trigonal SrPaUS6 (P-31c) / r²SCAN+rVV10 / electron effective mass in the ab plane: 14 m₀ / electron effective mass along [001]: 15 m₀
C9H24CoNP2S (P-1) / r²SCAN+rVV10 / me* at 7° from b: 1.3 m₀ / effective mass of conduction electrons along a direction inclined 18° to the reciprocal lattice vector a*: 1.6 m₀ / electron effective mass perpendicular to the ab plane: 46 m₀
Na2PbMgF6 (R3) / DFT-r2SCAN / electron effective mass in the ab plane: 1.0 m₀ / electron effective mass along [001]: 0.90 m₀
rhombohedral SmFe3(BO3)4 (R32) / r²SCAN+U / electron effective mass in the ab plane: 32 m₀ / electron effective mass along [001]: 34 m₀
C14H26MgO20S2 (P-1) / r²SCAN+rVV10 / electron m* (∥ b): 8.9 m₀ / effective mass of conduction electrons along a direction inclined 10° to the reciprocal lattice vector a*: 45 m₀
Ga2SnI6 (R3) / r²SCAN+rVV10 / electron effective mass in the ab plane: 0.70 m₀ / electron effective mass along [001]: 5.3 m₀
monoclinic Zn2(PO4)F (C2/c) / DFT-r2SCAN / me* at 6° from [10−1]: 0.41 m₀ / electron m* (∥ b): 0.43 m₀ / me* at 12° from [101]: 0.44 m₀
RbCuF3 (P4/mbm) / DFT-r2SCAN / electron effective mass in the ab plane: 9.4 m₀ / electron effective mass along [001]: 1.5 m₀